compound  system  method  remark  e²qQ/h for ¹⁷O [MHz]  net spin within the atom's Voronoi cell [electrons]
monoclinic HfO2  La_Hf, charge +1, spin 1, about C1 symmetry, nucleus: O with 2 Hf at 2.04 to 2.22 Å, 1 O at 2.29 Å and 1 La at 2.34 Å, with the most spin, mean of 2 alike  r2SCAN on HSE06 geometries  a lower, rearranged state exists  -7.61  0.463